| Compound | Space group | Method | Volume [Å^3/atom] |
|---|---|---|---|
| ZrMg5 | P2/m | r²SCAN | 22.2 |
| ilmenite magnesium metastannate | - | HSE | 11.2 |